Formula  System  Method  Remark  Result
the gas-phase ligand exchange HfF4 + BCl3 → HfClF3 + BCl2F  -  ωB97X-D3(BJ)  -  Hf-Cl bond length in the first product (bond formed by the reaction) 2.34 angstrom; Mayer bond order (MBO) of the newly formed Hf–Cl bond in the first product 1.08; Hirshfeld charge of Hf in the first product 0.96 e; interatomic distance R(B-F) of the newly created bond in the second product 1.32 angstrom; Mayer bond index for the B-F bond formed in the second product 1.27; Hirshfeld (stockholder) charge on the second product's B atom 0.25 e
hydrogen-covered AlN(000-1)  reaction AlCH3(g) + H* → AlH(CH3)* (insertion in a surface bond) at a surface N atom, three-quarter H coverage of the outermost atoms, 1.00 nm² cell  RPBE//r²SCAN+rVV10  not checked against measurements  adsorption energy E_ads of the reactant (negative = exothermic) -0.84 eV; ΔE from reactants at infinite separation to product -2.11 eV